DFT results

a free-standing (-111) film of 6 cation layers cut from monoclinic (P21/c) ZrO2, bare, doped with 1 La for Zr and 1 F for O per 44 Å² cell, dopants in the middle layers | PBEsol on r²SCAN+rVV10 geometries (remark: not checked against measurements) | E_sol, La from hexagonal La2O3 and HF, monoclinic ZrO2 and H2O given off 0.039 eV per La | magnitude of the dopant-induced change in the vacuum potential step across the slab 0.34 eV